First-principles data

With MACE-MPA-0 (machine-learned potential), we obtain for Al3 In1 N4 O4 Zn4 (P1) a volume of 12.0 Å³/atom.
With PBEsol, we obtain for Si_Ga (8-fold site) in Ga3 Mg1 Ni4 (R-3m) (site fraction 1/12) a substitution energy of -0.39 eV.
Calculations on Cr1 In2 O6 (I-42m) with r²SCAN yield an onset of strong absorption (10 per μm) of 2.721 eV, a reflectance at 589 nm of 20.66 %, a refractive index at 589 nm of 2.666, an extinction coefficient at 589 nm of 0.000 and a refractive index at 193 nm of 2.025.
With r²SCAN, we obtain for Sb_Si (site 1 of 2) in C8 Mo1 Si7 (I-4m2) (site fraction 1/14) a lattice constant a of 6.319 Å, a lattice constant c of 8.922 Å, a mean distance from the doped site to its 4 nearest neighbours of 2.091 Å and a change in volume per atom of 2.732 %.